DFT results

KAgMoCl6 (space group P-31c, #163)
functional: r2SCAN+U+rVV10
average electron effective mass: 1.30 mₑ

CaZn2GaGe (space group Imm2, #44)
functional: r2SCAN meta-GGA
electron occupation of the 3d subshell per zinc atom: 10
EF-referenced center of mass of the occupied Zn 3d partial DOS: -7.87 eV
electron occupation of the 4s subshell per gallium atom: 1.4
EF-referenced center of mass of the occupied Ga 4s partial DOS: -6.74 eV
electron occupation of the 4p subshell per gallium atom: 2.9
EF-referenced center of mass of the occupied Ga 4p partial DOS: -3.79 eV